First-principles data

Compound & Symmetry & System & Theory & Remark & Surface energy per unit area [J/m^2] \\
\hline
Al8CoTi2(100) slab & P4/mmm & nonmagnetic calculation & DFT (r2SCAN) & - & 1.67 \\
CsCOF3(101) slab & P21/c & - & r2SCAN+rVV10 & - & 0.20 \\
ZnCo4(110) slab & I4/m & - & DFT (r2SCAN) & - & 2.23 \\
Ta3Bi7O18(110) slab & C2/m & - & DFT (r2SCAN) & - & 0.81 \\
Ta2FeBa3O9(01-12) slab & P-3m1 & - & DFT (r2SCAN) & - & 0.99 \\
Au2CdGeS4(100) slab & Pna21 & - & DFT (r2SCAN) & - & 0.21 \\
BeCu2GeSe4(112) slab & I-4 & - & DFT (r2SCAN) & may be polar & 0.52 \\
ullmannite-type IrBiSe(110) slab & - & - & DFT (r2SCAN) & - & 1.16 \\
TiRuO4 & Cmmm & (130) surface & DFT (r2SCAN) & - & 1.19 \\
Bi2Sr3BaO(101) slab & I4mm & - & r2SCAN+rVV10 & - & 0.77 \\
InBiTe(301) slab & Pnma & - & DFT (r2SCAN) & perhaps lowered by a distortion & 0.37 \\
Ti2NbSn & Cmcm & (110) surface & DFT (r2SCAN) & - & 1.61 \\
PtAgO2(100) slab & P2/m & - & DFT (r2SCAN) & may be polar & 0.95 \\
BeZn2MgO4(210) slab & Pmn21 & - & DFT (r2SCAN) & - & 1.23 \\
CdSr2SbP(150) slab & Cmc21 & - & r2SCAN+rVV10 & - & 0.80 \\
gurimite (V2Ba3O8) & - & (0001) slab & DFT (r2SCAN) & - & 0.56 \\
Sc3Zr2N4 & R-3m & (0001) surface & DFT (r2SCAN) & - & 1.51 \\
WNa5O4N(111) slab & Cmc21 & - & r2SCAN+rVV10 & perhaps lowered by a distortion & 0.79 \\
SbSiTe3 & R-3 & (0001) surface & r2SCAN+D4 & - & 0.12 \\
LiSb3O8(001) slab & P21/c & - & DFT (r2SCAN) & - & 1.09 \\
wurtzite-derived orthorhombic SnZnN2(320) slab & Pna21 & - & DFT (r2SCAN) & may be polar & 1.69 \\
Cd4RbAs3(0001) slab & R-3m & - & r2SCAN+rVV10 & - & 0.50 \\
Sr6CdZrB6O18(3-2-12) slab & R-3 & - & DFT (r2SCAN) & - & 0.83 \\
CaSn(BO3)2 & R-3 & (10-14) surface & DFT (r2SCAN) & - & 0.95 \\
Sc4Cr2O9 & P-3c1 & (01-11) surface & DFT (r2SCAN) & - & 1.74 \\
Pr4N3 & R-3m & (0001) surface & DFT (r2SCAN) & - & 0.80 \\
BaCdGa4O8 & Imm2 & (211) surface & DFT (r2SCAN) & - & 1.19 \\
Ta2MnAl3 & R-3m & (02-21) surface & DFT (r2SCAN) & - & 2.17 \\
YAl2 & Fd-3m & (210) surface & DFT (r2SCAN) & - & 1.49 \\
WTaKO6(013) slab & Ima2 & - & DFT (r2SCAN) & - & 0.83 \\
Sn4Ga2Mn6Zr(0001) slab & P6/mmm & - & DFT (r2SCAN) & - & 1.13 \\
V3RbO8(10-2) slab & P21/m & - & DFT (r2SCAN) & - & 0.30 \\